{"compound": "In4NP3", "system": "(11-20)-oriented film, about 10 Å thick", "method": "HISS", "electron affinity (EA) [eV]": 4.21}
{"compound": "HgSnSr(11-20) surface", "space_group": "P6_3mc", "system": "4.9 Å film", "method": "PBEsol", "electron affinity (EA) [eV]": 3.10}
{"compound": "Cl3CsK2(010) surface", "space_group": "Immm", "system": "13.1 Å film", "method": "optPBE-vdW", "electron affinity (EA) [eV]": 1.69}
{"compound": "Lu2O2Se(11-20) surface", "space_group": "P-3m1", "system": "3.7 Å film", "method": "HSE06", "electron affinity (EA) [eV]": 2.45}
{"compound": "Mg3S2Se(100) surface", "space_group": "Immm", "system": "3.7 Å film", "method": "MS-PBEl", "electron affinity (EA) [eV]": 2.90}
{"compound": "Mg2N3Ta(010) surface", "space_group": "C2/m", "system": "13.9 Å film", "method": "PBEsol", "electron affinity (EA) [eV]": 4.35}
{"compound": "K2NaNbO4(100) surface", "space_group": "I-4", "system": "5.7 Å film", "method": "PBEsol", "electron affinity (EA) [eV]": 0.93}
{"compound": "PtS8Sn2V", "space_group": "Cm", "system": "2D sheet, 2 layers", "method": "r2SCAN+D3(BJ)", "electron affinity (EA) [eV]": 6.21}
{"compound": "CdMgTe2(010) surface", "space_group": "Cm", "system": "11.4 Å film", "method": "BLYP", "electron affinity (EA) [eV]": 3.14}
{"compound": "HfSeHBr", "system": "neutral Hf vacancy in a sheet, 36-atom cell", "method": "PBEsol", "remark": "doubtful", "electron affinity (EA) [eV]": 5.60}
{"compound": "CoIrO6Sr(11-20) surface", "space_group": "P312", "system": "5.1 Å film", "method": "r²SCAN", "remark": "doubtful", "electron affinity (EA) [eV]": 5.46}
{"compound": "S3SeW2", "space_group": "Pc", "system": "2D sheet, 2 layers", "method": "revTPSS", "remark": "doubtful", "electron affinity (EA) [eV]": 3.54}
{"compound": "AgAl2CuTe4(100) surface", "space_group": "I-42m", "system": "6.1 Å film", "method": "N12", "electron affinity (EA) [eV]": 3.94}
{"compound": "BrCaI2K(010) surface", "space_group": "P2_1/m", "system": "6.9 Å film", "method": "HSE06", "electron affinity (EA) [eV]": 2.16}
{"compound": "GaInP2(010) surface", "space_group": "Pmc2_1", "system": "13.9 Å film", "method": "HSE06", "electron affinity (EA) [eV]": 3.65}
{"compound": "RuSe2", "space_group": "C2/m", "system": "2D sheet, 2 layers", "method": "LDA", "electron affinity (EA) [eV]": 4.33}
{"compound": "CaGeO3 perovskite", "space_group": "Pnma", "system": "(001) surface, 10.5 Å film", "method": "vdW-DF", "electron affinity (EA) [eV]": 4.49}
{"compound": "BaMnO6Pt(11-20) surface", "space_group": "P312", "system": "10.2 Å film", "method": "TASK", "electron affinity (EA) [eV]": 5.54}
{"compound": "BrClO2Sc2", "space_group": "Pmm2", "system": "2D sheet, 1 layer", "method": "rVV10", "remark": "doubtful", "electron affinity (EA) [eV]": 4.24}
{"compound": "Ag2GeS3(001) surface", "space_group": "P2_1/c", "system": "11.7 Å film", "method": "PBEsol", "electron affinity (EA) [eV]": 3.93}
{"compound": "BaF6Si(001) surface", "space_group": "Fm-3m", "system": "12.8 Å film", "method": "HSE06", "electron affinity (EA) [eV]": 1.43}
{"compound": "SnGe2", "space_group": "I41/amd", "system": "(101) surface, 8.2 Å film, hydrogen-capped", "method": "r2SCAN+SOC", "electron affinity (EA) [eV]": 4.02}
{"compound": "CdHgSeTe(11-20) surface", "space_group": "R3m", "system": "4.5 Å film", "method": "HSE06", "electron affinity (EA) [eV]": 3.61}
{"compound": "F2I2O6Sn", "system": "2D sheet", "method": "r2SCAN+rVV10", "electron affinity (EA) [eV]": 3.46}
{"compound": "GeSi(0001) surface", "space_group": "P-6m2", "system": "19.3 Å film, hydrogen-capped", "method": "PBEsol", "electron affinity (EA) [eV]": 3.81}
{"compound": "Mo3ReS10Ta", "system": "2D sheet", "method": "PBEsol", "electron affinity (EA) [eV]": 4.59}
{"compound": "S3Ti", "space_group": "Cmcm", "system": "2D sheet, 1 layer", "method": "rVV10", "electron affinity (EA) [eV]": 5.21}
{"compound": "AsO3Sb", "space_group": "P2_1/c", "system": "2D sheet, 1 layer", "method": "HISS", "electron affinity (EA) [eV]": 1.34}
{"compound": "Zn2SnSiN4", "space_group": "Pmn21", "system": "(010) surface, 11.2 Å film", "method": "TASK", "electron affinity (EA) [eV]": 2.86}
{"compound": "CsYCdBr6", "space_group": "P312", "system": "(11-20) surface, 14.3 Å film", "method": "optB88-vdW", "electron affinity (EA) [eV]": 4.05}
{"compound": "CuRbTe3(001) surface", "space_group": "C2/c", "system": "3.8 Å film", "method": "r2SCAN+SOC", "electron affinity (EA) [eV]": 4.07}
{"compound": "ScAlN2", "space_group": "P4/nmm", "system": "(110) surface, 10.8 Å film", "method": "HSE06", "electron affinity (EA) [eV]": 2.37}